First-principles data

the reaction SiH4* → SiH3* + H* on Ni/Si-terminated NiSi(111) precovered with 1.9 (EtCp) per nm² (1.54 nm² cell) was studied in harmonic transition-state theory on r²SCAN+rVV10//rev-vdW-DF2 (remark: the same calculation in rev-vdW-DF2 missed its lab check on clean surfaces' barriers; the saddle has no imaginary mode on a rigid slab), where its log10 k_b (s⁻¹ per site, unit coverages) at 300 °C equals -0.1 and its log10 of the reactive uptake coefficient at 300 °C, excluding site blocking by the layer equals -1.0.